[ωB97M-V//ωB97X-D3(BJ)] gaseous BH(NH2)2, name: diaminoborane: E(cation//cation) − E(cation//neutral) = -0.08 eV
[scalar-relativistic r2SCAN] an isolated pair of neutral He and N atoms, lowest electronic state found, spin-unrestricted: ⟨S²⟩ value at R = 2 Å = 3.75, ⟨S²⟩ value at R = 2.2 Å = 3.75, ⟨S²⟩ value at R = 2.4 Å = 3.75, ⟨S²⟩ value at R = 2.6 Å = 3.75
[ωB97X-D3(BJ)] gaseous CCl, name: chloromethylidyne radical: C–Cl distance = 1.644 Å
[HSE06 on r2SCAN geometries] a-In-Zn-O (cation ratio In:Zn = 2:1), O atom (bonded to 4 In; 3.13 Å from the defect) at interstitial H (charge -1; as H on metal; nearest metals Zn at 1.6 Å, Zn at 1.7 Å, In at 3.0 Å, Zn at 3.3 Å and In at 3.4 Å) (remark: such values missed their lab check; a learned potential made the glass; usually not the lowest form at this charge): nuclear quadrupole coupling constant C_Q of ¹⁷O = 3.24 MHz